First-principles data

HSEsol gives Gd2Ag2In [P4/mbm] a net spin moment of 3.03 Bohr magnetons per atom.
MS-B86bl predicts that MnCo₂In₃ [No. 123] has a net spin moment of 0.78 Bohr magnetons per atom.
HSE06 hybrid DFT predicts that ErZrCo₂ [No. 225] has a net spin moment of 1.09 Bohr magnetons per atom.
DFT (PBEsol) gives InTi₄NiSe₈ [No. 216] (with the lattice vectors of InCr₄NiSe₈) a net spin moment of 0.12 Bohr magnetons per atom.